We ran DFT-LDA on polar orthorhombic (Pca21) Hf0.5Zr0.5O2 ((001) film at +1% biaxial strain, one quasi-random Hf16Zr16O64 cell, uniform polarization reversal through the tetragonal structure) (remark: not checked against measurements) and found that its switching barrier is 62.4 meV per formula unit and its spontaneous polarization (half the charge switched along c) is 53.7 μC/cm².
We ran r2SCAN meta-GGA on an In atom (bonded to 6 O at 2.06 to 2.54 Å) in InGaZnO4 with an amorphous structure (quenched structure 2, no defects) (remark: such values missed their lab check, which had only other elements; a learned potential made the glass) and found that its quadrupole coupling C_Q of ¹¹⁵In is -295 MHz and its field-gradient asymmetry η is 0.78.
We ran transition-state theory on rev-vdW-DF2//r2SCAN+rVV10 on the reaction O-H* + MoO2Cl2 → O-MoO2Cl* + HCl at a full inhibitor layer of bis(dimethylamino)dimethylsilane (bound by SiMe2(NMe2)2 + H* → SiC4H12N* + C2H7N; 0.7 per nm²) on methylated amorphous SiO2 with 2.8 × 10¹⁴ Si-CH3/cm² and 1.4 × 10¹⁴ OH/cm² (SiOCH model) (1.45 nm² supercell, gas pressure 10 Pa) (remark: not checked against measurements; one patch of a glass that a learned potential made; the slab may have a lower form; with estimated vibrations) and found that its log10 of the net rate per site in s⁻¹, ignoring competing reactions (250 °C) is -6.6, its log10 of the net rate per site in s⁻¹, ignoring competing reactions (400 °C) is -5.2 and its log10 of the net rate per site in s⁻¹, ignoring competing reactions (550 °C) is -4.2.
When the reaction PH* → P* + H* (decomposition of an adsorbed fragment; the group's H moves to a surface Ge atom that is bonded to its site) bridging neighbouring atoms of two dimers in one row (Ge and Ge) on Ge monolayer on Si(001)-(2×1), bare except at the reaction site (2.36 nm² supercell) is calculated with r2SCAN+rVV10 (remark: other bonds change too; the surface rearranged as it relaxed), the H-Ge distance at the transition state (a bond that the reaction forms) is 1.65 Å, the P-H distance at the transition state (a bond that the reaction breaks) is 2.26 Å and the lower bound on the transition state's imaginary frequency is 602 cm-1.
When the initial uptake of MoOCl4 after the inhibitor 3-hexyne (100 Pa; a layer with a one-molecule gap in each cell wherever it stays) on bare Mo(110) versus amorphous SiO2 with 4.1 OH per nm² (precursor at 10 Pa) is calculated with transition-state theory on optB88-vdW//r2SCAN+rVV10 (no better than guessing on published processes) (remark: r2SCAN+rVV10 missed its lab check on sticking probabilities; first steps on ideal surfaces, not a film's selectivity; one patch of a glass that a learned potential made; the slab has a lower form; this approach missed its lab check on selectivity; uptake on Mo(110) may be too high), the log10 of the uptake rate on Mo(110) over that on SiO2 (250 °C) is 1.1, the log10 of the uptake rate on Mo(110) over that on SiO2 (400 °C) is 1.9 and the log10 of the uptake rate on Mo(110) over that on SiO2 (550 °C) is 2.4.
We ran ωB97X-D3(BJ) on gaseous NbH2⁺ (quintet, rearranged, cation of: niobium dihydride) and found that its harmonic wavenumber (mode 1 of 3 in ascending order) is 802 cm-1, its harmonic wavenumber (mode 2 of 3 in ascending order) is 1186 cm-1 and its harmonic wavenumber (mode 3 of 3 in ascending order) is 3799 cm-1.
When the Σ11 (554)/(-1-18)[1-10] asymmetric tilt grain boundary in bcc W is calculated with r2SCAN meta-GGA, the radius of the largest interstitial hole, to the nearest nucleus is 2.21 Å.
When H atom loss from gaseous InH3(AsH3) to form InH2(AsH3) is calculated with ωB97M-V//ωB97X-D3(BJ) (remark: not checked against measurements), the bond dissociation energy at 0 K is 3.12 eV.
We ran DFT (PBEsol) on NiAl (Pm-3m) (under a constant hydrostatic pressure of 8 GPa, in tension along [111], other stresses relaxed, stress and strain counted from the hydrostatic state) (remark: past the first instability in r2SCAN) and found that its true tensile stress (at 30% tensile strain) is 27.9 GPa and its true tensile stress (at 32.5% tensile strain) is 27.4 GPa.
We ran transition-state theory on rev-vdW-DF2//r2SCAN+rVV10 on the reaction O-H* + MoO2Cl2 → O-MoO2Cl* + HCl at a full inhibitor layer of 3-hexyne (bound by hexyne + H* → C6H11*; 2.7 per nm²) on a-MoO3 surface (4.1 OH nm⁻²) representing the native oxide of molybdenum (1.46 nm² supercell, gas pressure 10 Pa) (remark: not checked against measurements; from a constrained structure, not a true saddle; one patch of a glass that a learned potential made; the products lie above the transition state; the separated products may be too high; with estimated vibrations) and found that its log10 of the net rate per site in s⁻¹, ignoring competing reactions (250 °C) is -3.7, its log10 of the net rate per site in s⁻¹, ignoring competing reactions (400 °C) is -3.0 and its log10 of the net rate per site in s⁻¹, ignoring competing reactions (550 °C) is -2.6.
When the reaction Al(CH3)2Cl2* → Al(CH3)Cl2* + CH3* on Al-terminated γ-TiAl(110) is calculated with r2SCAN+rVV10//rev-vdW-DF2 (remark: the same calculation in rev-vdW-DF2 missed its lab check; no saddle was found on the path; the slab's lower magnetic state isn't used), the energy of the proposed path's top above the adsorbed reactant is 0.34 eV.
We ran PBEsol on r2SCAN geometries on Mo migration by the vacancy mechanism in NiSi (Pnma) (on Ni's site, paired with a vacancy of Ni, axes b < a < c) (remark: not checked against measurements; activation energies built on it missed their lab check) and found that its migration barrier (along [010]) is 2.04 eV, its upper bound on the migration barrier (in all three dimensions) is 2.64 eV and its top of the highest hop in which the guest moves (above the lowest guest-vacancy pair) is 1.77 eV.
We ran r2SCAN meta-GGA on Heusler InNi2Mg (Fm-3m) and found that its lattice constant a is 6.1188 Å. In experiments on it, a = 6.167 Å (Cu2MnAl type).
When a Cr substitutional on Hf (CrHf) in m-hafnium(IV) oxide (charge +2, spin 1, about C1 symmetry, nucleus: O with 3 Hf at 2.05 to 2.14 Å, 5.23 Å from the atom with the most spin) is calculated with PBEsol on HSE06 geometries (remark: a lower, rearranged state exists; not a gapped ground state in this method), the isotropic ¹⁷O hyperfine coupling a is -4.83 MHz, the axial ¹⁷O hyperfine coupling b (A∥ = a + 2b) is -10.3 MHz, the quadrupole coupling eQVzz/h of ¹⁷O is -1.51 MHz and the net spin on the atom (in its Voronoi cell) is 0.133 electrons.
We ran PBE0-D3(BJ) on r2SCAN+rVV10 geometries on the reaction Si-H + CH3OH → Si-OCH3 + H2 of one molecule with one Si-H bond in hydrogenated amorphous silicon nitride (a-SiN:H, 20 at.% H, Si44N62H26 supercell) (lowest located in a site search for this bond type) (remark: the same calculation in r2SCAN+rVV10 missed its lab check on reaction energies; the glass is a bond-switching model) and found that its reaction energy (from the free gas and the empty glass, with the by-product removed to the gas, negative if favourable) is -1.44 eV.
We ran HSE06 ΔSCF on r2SCAN geometries on interstitial H (H_i) in wurtzite beryllium monoxide (charge +1, atom: Be with 4 O at 1.59 to 1.72 Å and 3 Be at 2.16 Å, 1.8 Å from the defect) (remark: such values missed their lab check, which had only other elements) and found that its core-level Be 1s binding-energy shift (relative to the perfect crystal) is 1.12 eV.
We ran RPBE//r2SCAN+rVV10 on the reaction BH3(g) → BH2* + H* (dissociative adsorption; BH2 goes to the Ge atom and H to the Sn atom) at neighbouring atoms of two dimers in one row (bare Ge and bare Sn) on clean Ge(001)-(2×1) surface (2.56 nm² supercell) (remark: not checked against measurements) and found that its adsorption energy before reaction (negative if bound) is -0.88 eV, its reaction energy (from the separated reactants to the product) is -0.11 eV and its reaction energy (from the separated reactants to the product, at the best site found) is -0.68 eV.
We ran HSE06 hybrid DFT on oxygen vacancy in amorphous In–Ga–O (In:Ga = 1:5) (electron chemical potential at the CBM, 32 sampled sites that can bind excess electrons) (remark: a learned potential made the glass; not checked against measurements) and found that its share of sites whose stable charge is 0 is 59 % and its share of sites whose stable charge is +2 is 41 %.
When Rh(acac)2* → Rh(acac)* + acac* on Rh(211) (acac: acetylacetonate) is calculated with harmonic transition-state theory on RPBE//rev-vdW-DF2, the log10 of the forward rate constant in s⁻¹ (200 °C) is 7.9, the log10 of the forward rate constant in s⁻¹ (300 °C) is 8.8, the log10 of the forward rate constant in s⁻¹ (400 °C) is 9.4 and the log10 of the backward rate constant in s⁻¹ (300 °C, per site at unit coverages) is 4.4.
We ran HSE06 on r2SCAN geometries on an O atom (neighbours Ga at 1.82 Å (which has 4 O), Ga at 1.86 Å (3 O), Zn at 2.00 Å (4 O); 2.72 Å from the defect) at an O vacancy (charge +1; the missing O was bonded to 2 Ga and 1 Zn; nearest metals Ga at 1.9 Å, Zn at 2.3 Å, Ga at 2.4 Å, Ga at 2.9 Å and Ga at 3.3 Å) in a-GaZnO (Ga:Zn = 2:1) (remark: a learned potential made the glass; this form is never the stable one in HSE06) and found that its net s spin on the atom (in its PAW sphere) is 0.009 electrons and its net p spin on the atom (in its PAW sphere) is 0.061 electrons.
When ReAl6 (Cmcm) is calculated with RPBE + Boltzmann transport (remark: the same calculation in r2SCAN missed its lab check), the phonon-limited resistivity at 673 K (along a) is 221 μΩ cm, the phonon-limited resistivity at 673 K (along b) is 100 μΩ cm, the phonon-limited resistivity at 673 K (along c) is 110 μΩ cm and the phonon-limited resistivity at 673 K (averaged over directions) is 127 μΩ cm.
We ran ωB97M(2)//PBE0-D3(BJ) on the gas-phase reaction ScMe3 + NH3 → ScMe2(NH2) + CH4 (remark: not checked against measurements; the reactants first form a complex; the barrier from the reactants' complex may be much higher) and found that its activation enthalpy at 298 K (one step, from separated reactants) is -62.8 kJ/mol.
We ran scalar-relativistic r2SCAN on an isolated neutral Lu–Pt atom pair (different orbitals for different spins, lowest state found) and found that its expectation value of S² (0.45 Å apart) is 0.75, its expectation value of S² (0.5 Å apart) is 0.75, its expectation value of S² (0.6 Å apart) is 1.76, its expectation value of S² (0.7 Å apart) is 3.75, its expectation value of S² (0.8 Å apart) is 3.75 and its expectation value of S² (0.9 Å apart) is 3.75.
We ran ωB97M-V//ωB97X-D3(BJ) on gas-phase negative ion formation via e⁻ + HfOBr → HfBr⁻ + O (remark: not checked against measurements) and found that its thermochemical threshold energy at 0 K is 6.81 eV.
We ran DD-PBE0 on nitrogen incorporated in place of oxygen in an amorphous oxide of In, Ga and Zn in the atomic ratio 1:1:4 (O site originally coordinated by two Zn (1.90, 1.91 Å) and one In (2.07 Å), Fermi level at the CBM, referenced to ½N2 and ½O2) (remark: a learned potential made the glass; not checked against measurements, and a related check on crystals missed; a single hole may be bound too weakly; one site in one model; may include the glass's own relaxation) and found that its formation energy (charge 0) is 4.44 eV.
When HF2⁻-induced Si–Si bond breaking in water at a SiH(OH)-Si edge position of the H-passivated Si10 cage mimicking Si(100) (microsolvated by 3 extra waters, 1 mol/L etchant, associative route) is calculated with ωB97M-V/SMD//B3LYP-D4 (remark: this method missed its lab check; the vibrations don't confirm a saddle), the electronic energy of the second transition state relative to the separated reactants (Si-Si breaks) is -8.2 kJ/mol.
When the P vacancy in zinc-blende boron monophosphide (charge state +1, free-carrier scattering neglected, defect concentration 1 × 10²⁰ cm⁻³, T = 300 K, RTA) is calculated with r2SCAN + T-matrix and Boltzmann transport (remark: this method missed its lab check on dopants that give free carriers; a lower structure may have been missed; this charge state may not be the stable one), the phonon frequency (below which 50% of the heat is carried) is 2.9 THz and the phonon mean free path (below which 50% of the heat is carried) is 700 nm.
We ran rev-vdW-DF2 on Nb on W's site in free-standing monolayer WSe2 (2H) under 2% biaxial compression (remark: depends on the cell's size; a carrier spreads over the cell; a lower bound, as the guest's own compounds aren't counted; not checked against measurements) and found that its formation energy when neutral (W-rich, with Nb from bcc Nb) is -0.69 eV and its formation energy when neutral (Se-rich, with Nb from bcc Nb) is -2.13 eV.
We ran dielectric-dependent range-separated hybrid r2SCAN on Ta on Zr's site beside an adatom of H in free-standing monolayer 1T-ZrS2 and found that its most stable charge with Fermi level in mid gap is 2 e, its highest stable charge is 2 e and its lowest stable charge is -1 e.
We ran PBE0-D3(BJ)//ωB97X-D3(BJ) on ion-pair production in the gas phase (e + CHFClBr → CHFCl⁺ + Br⁻ + e) (remark: not checked against measurements) and found that its thermochemical threshold energy at 0 K is 7.92 eV.
When a C atom (in C4H12NSi; bonded to 3 H and N; one of 2 alike) of the adsorbed product of the step SiMe2(NMe2)2 → SiMe2(NMe2)* + NMe2* on pristine TiN(100) (adsorbate coverage of 0.86 per nm²) is calculated with RPBE ΔSCF on r2SCAN+rVV10 geometries (remark: not checked against measurements; the product may have lower forms; the hole is probably overscreened in this small cell), the core-level C 1s binding-energy shift (relative to C bonded to 3 H and N in gaseous SiMe2(NMe2)2, after adding the adsorbate-free surface's work function) is -1.92 eV.
We ran rev-vdW-DF2 on the reaction Ru(cymene)(tmm)* + O* → Ru(cyclo[C(C(CH3)2)CHCHC(CH3)CHCH])(tmm)* + OH* on Ru(0001) (cymene: p-cymene, tmm: trimethylenemethane) (remark: this method puts whole depositions too far uphill) and found that its reaction energy (each species adsorbed separately) is -2.37 eV.